DFT results

Task: estimate the r2SCAN result for Ta2Nb2AsN3 in Pmm2, #25 (+1.6% biaxial strain in the (001) plane, other dimensions held).
Answer: ⟨dNN⟩ 2.325 Å, shortest center-to-vertex distance in the N coordination polyhedron 2.288 Å and longest N–neighbour distance in the first coordination sphere 2.331 Å

Q: What does PET-MAD-S 1.6 (machine-learned potential) give for Zr3Ti6C2N in C2/m, #12?
A: The volume is 15 Å³/atom.

Q: What does PBEsol give for the rubidium potassium aluminum fluoride RbKAlF5 in Pmmm, #47 (remark: doubtful)?
A: The directionally averaged hole effective mass (harmonic mean) is 4.514 m0.

Task: estimate the r2SCAN result for TaNi3 intermetallic in Pmmn, #59 (remark: without LO-TO splitting).
Answer: highest-frequency Γ mode without LO–TO splitting 269 cm^-1

Q: What does r2SCAN give for GeHfO4 in P21/c, #14?
A: The min. optical phonon freq. at Γ (imag. as negative) is 61.75 cm^-1, the lattice thermal conductivity at 300 K, averaged over x, y and z is 7.105 W/m-K and the directionally averaged lattice thermal conductivity at 300 K without isotope scattering is 7.156 W/m-K.

Task: estimate the r2SCAN+rVV10 result for Mg3Mn2HgS6 in P3m1 (remark: not the ground state).
Answer: directionally averaged hole effective mass (harmonic mean) 0.648 m0 and highest spin magnetic moment among all atomic sites 4.422 μ_B

Task: estimate the r2SCAN result for the yttrium tantalum oxide YTaO4 in Pnc2, #30 (on the lattice of ScTaO4).
Answer: calculated band-gap energy 4.1 eV
Experimentally, unstrained YTaO4 (phase not stated) has an optical gap of 5.0 eV (luminescence excitation spectrum).

Task: estimate the SevenNet-0 (machine-learned potential) result for the magnesium zirconium tantalum nitride Mg2ZrTaN4 in P2/m, #10 (remark: without LO-TO splitting).
Answer: highest-frequency Γ mode without LO–TO splitting 533 cm^-1